At the r2SCAN+rVV10 level, regular Al–O bond, near-interface, SiO2 on Al0.25Ga0.75N polar faces (0.1 Å into the amorphous SiO2 from interface 1, the metal face, (0001), of Al0.25Ga0.75N against SiO2, total charge 0, reaction: Al-O + H2 → Al-H + H-O) (remark: one path at one site in one model; not checked against measurements) shows an energy of the transition state relative to the neutral site alone and H2 in the gas of 0.67 eV and an energy of the final state relative to the neutral site alone and H2 in the gas of 0.61 eV.